LaMo₂O₈Sr in I-4
functional: r2SCAN+U and HSE06
largest thickness-shear coupling k²: 1.2 %
largest thin-film piezoelectric coefficient e_31,f: 0.38 C/m2
maximum harvesting FOM (e_31,f)²/(ε_0ε_r): 1.3 GPa

GaInMgTe₄ in I-4
functional: r2SCAN+rVV10 and r2SCAN
largest thickness-shear coupling k²: 0.6 %
largest thin-film piezoelectric coefficient e_31,f: 0.12 C/m2
maximum harvesting FOM (e_31,f)²/(ε_0ε_r): 0.15 GPa

B₂BaO₇Sc₂ in R32
functional: r²SCAN
largest thickness-shear coupling k²: 4.9 %
largest thin-film piezoelectric coefficient e_31,f: 0.46 C/m2
maximum harvesting FOM (e_31,f)²/(ε_0ε_r): 3.5 GPa

AlCo₂SbTa₂ in I-42d
functional: r²SCAN
largest thickness-shear coupling k²: 1.8 %
largest thin-film piezoelectric coefficient e_31,f: 0.80 C/m2
maximum harvesting FOM (e_31,f)²/(ε_0ε_r): 2.4 GPa

Na10SrSn12 in I-43m
functional: r²SCAN
largest thickness-shear coupling k²: 1.0 %
largest thin-film piezoelectric coefficient e_31,f: 0.16 C/m2
maximum harvesting FOM (e_31,f)²/(ε_0ε_r): 0.17 GPa

S₅Sr₂ZnZr in Cmc2₁
functional: r²SCAN
largest thickness-shear coupling k²: 0.5 %
largest thin-film piezoelectric coefficient e_31,f: 0.24 C/m2
maximum harvesting FOM (e_31,f)²/(ε_0ε_r): 0.4 GPa

LiO₇P₂V in P2₁
functional: r2SCAN+U and HSE06
largest thickness-shear coupling k²: 1.4 %
largest thin-film piezoelectric coefficient e_31,f: 0.26 C/m2
maximum harvesting FOM (e_31,f)²/(ε_0ε_r): 1.3 GPa

In₂SiTe in I-42d
functional: r2SCAN+rVV10 and r2SCAN
largest thickness-shear coupling k²: 0.7 %
largest thin-film piezoelectric coefficient e_31,f: 0.18 C/m2
maximum harvesting FOM (e_31,f)²/(ε_0ε_r): 0.25 GPa

CdMgTe₂ in Cm
functional: r2SCAN+rVV10 and r2SCAN
largest thickness-shear coupling k²: 1.1 %
largest thin-film piezoelectric coefficient e_31,f: 0.14 C/m2
maximum harvesting FOM (e_31,f)²/(ε_0ε_r): 0.3 GPa

B₆Mg₄O₁₂Se in I-43m
functional: r²SCAN
largest thickness-shear coupling k²: 3.5 %
largest thin-film piezoelectric coefficient e_31,f: 0.52 C/m2
maximum harvesting FOM (e_31,f)²/(ε_0ε_r): 3.6 GPa

In3AsTeSe2 in Cm
functional: r2SCAN+rVV10 and r2SCAN
largest thickness-shear coupling k²: 1.7 %
largest thin-film piezoelectric coefficient e_31,f: 0.18 C/m2
maximum harvesting FOM (e_31,f)²/(ε_0ε_r): 0.32 GPa

CaY2MoO6 in P1
functional: r2SCAN+U and HSE06
largest thickness-shear coupling k²: 2.3 %
largest thin-film piezoelectric coefficient e_31,f: 0.42 C/m2
maximum harvesting FOM (e_31,f)²/(ε_0ε_r): 1.5 GPa

Cu₂In₂S₅Zn in Cm
functional: r²SCAN
largest thickness-shear coupling k²: 1.9 %
largest thin-film piezoelectric coefficient e_31,f: 0.28 C/m2
maximum harvesting FOM (e_31,f)²/(ε_0ε_r): 0.76 GPa

Cr₄Se₈Si in F-43m
functional: r2SCAN and PBEsol+U
largest thickness-shear coupling k²: 0.3 %
largest thin-film piezoelectric coefficient e_31,f: 0.13 C/m2
maximum harvesting FOM (e_31,f)²/(ε_0ε_r): 0.12 GPa

AsK₃S₃ in P2₁3
functional: r2SCAN+rVV10 and r2SCAN
largest thickness-shear coupling k²: 0.0 %
largest thin-film piezoelectric coefficient e_31,f: 0.01 C/m2
maximum harvesting FOM (e_31,f)²/(ε_0ε_r): 0 GPa

Al₃As₂CuSe₂ in P-4m2
functional: r²SCAN
largest thickness-shear coupling k²: 0.0 %
largest thin-film piezoelectric coefficient e_31,f: 0.01 C/m2
maximum harvesting FOM (e_31,f)²/(ε_0ε_r): 0 GPa

Al₄MgS₇ in Pmn2₁
functional: r²SCAN
largest thickness-shear coupling k²: 8.3 %
largest thin-film piezoelectric coefficient e_31,f: 0.38 C/m2
maximum harvesting FOM (e_31,f)²/(ε_0ε_r): 1.9 GPa

Mg₂N₃Ta in Cmc2₁
functional: r²SCAN
largest thickness-shear coupling k²: 21.8 %
largest thin-film piezoelectric coefficient e_31,f: 1.74 C/m2
maximum harvesting FOM (e_31,f)²/(ε_0ε_r): 27.5 GPa

Al₂BeN₄Si in I-42m
functional: r²SCAN
largest thickness-shear coupling k²: 0.3 %
largest thin-film piezoelectric coefficient e_31,f: 0.21 C/m2
maximum harvesting FOM (e_31,f)²/(ε_0ε_r): 0.59 GPa

AlIn₃Sb₄ in I-42m
functional: r2SCAN+rVV10 and r2SCAN
largest thickness-shear coupling k²: 0.2 %
largest thin-film piezoelectric coefficient e_31,f: 0.11 C/m2
maximum harvesting FOM (e_31,f)²/(ε_0ε_r): 0.1 GPa

CoNiO₆Te in P4₂nm
functional: PBEsol+U
largest thickness-shear coupling k²: 0.1 %
largest thin-film piezoelectric coefficient e_31,f: 0.17 C/m2
maximum harvesting FOM (e_31,f)²/(ε_0ε_r): 0.16 GPa

Nd3MnGaS7 in P63
functional: r2SCAN and HSE06
largest thickness-shear coupling k²: 16.0 %
largest thin-film piezoelectric coefficient e_31,f: 1.20 C/m2
maximum harvesting FOM (e_31,f)²/(ε_0ε_r): 7.1 GPa

Al₄CdP₄Se in R3m
functional: r²SCAN
largest thickness-shear coupling k²: 0.1 %
largest thin-film piezoelectric coefficient e_31,f: 0.06 C/m2
maximum harvesting FOM (e_31,f)²/(ε_0ε_r): 0 GPa

GeO₇Y₃ in C222₁
functional: r2SCAN and HSE06
largest thickness-shear coupling k²: 0.2 %
largest thin-film piezoelectric coefficient e_31,f: 0.17 C/m2
maximum harvesting FOM (e_31,f)²/(ε_0ε_r): 0.23 GPa

C₃Sc₄ in I-43d
functional: r²SCAN
largest thickness-shear coupling k²: 5.4 %
largest thin-film piezoelectric coefficient e_31,f: 1.51 C/m2
maximum harvesting FOM (e_31,f)²/(ε_0ε_r): 4.8 GPa

Ba2MgBiSb in Cmc21
functional: r2SCAN+rVV10 and r2SCAN
largest thickness-shear coupling k²: 10.4 %
largest thin-film piezoelectric coefficient e_31,f: 0.68 C/m2
maximum harvesting FOM (e_31,f)²/(ε_0ε_r): 3.2 GPa

phase III KNO₃
functional: r²SCAN
largest thickness-shear coupling k²: 11.7 %
largest thin-film piezoelectric coefficient e_31,f: 0.23 C/m2
maximum harvesting FOM (e_31,f)²/(ε_0ε_r): 1.4 GPa

MgHgZn2S4 in I-42m
functional: r²SCAN
largest thickness-shear coupling k²: 3.8 %
largest thin-film piezoelectric coefficient e_31,f: 0.35 C/m2
maximum harvesting FOM (e_31,f)²/(ε_0ε_r): 1.4 GPa

O₂SScY in P4mm
functional: r²SCAN
largest thickness-shear coupling k²: 1.3 %
largest thin-film piezoelectric coefficient e_31,f: 0.20 C/m2
maximum harvesting FOM (e_31,f)²/(ε_0ε_r): 0.31 GPa

SrAs in P-6m2
functional: r2SCAN+rVV10 and r2SCAN
largest thickness-shear coupling k²: 1.6 %
largest thin-film piezoelectric coefficient e_31,f: 0.25 C/m2
maximum harvesting FOM (e_31,f)²/(ε_0ε_r): 0.78 GPa

O₆PtScTa in P4₂nm
functional: r²SCAN
largest thickness-shear coupling k²: 1.0 %
largest thin-film piezoelectric coefficient e_31,f: 0.61 C/m2
maximum harvesting FOM (e_31,f)²/(ε_0ε_r): 2.1 GPa

Ag₆Se₈TaV in P-4m2
functional: r2SCAN+rVV10 and r2SCAN
largest thickness-shear coupling k²: 2.5 %
largest thin-film piezoelectric coefficient e_31,f: 0.14 C/m2
maximum harvesting FOM (e_31,f)²/(ε_0ε_r): 0.37 GPa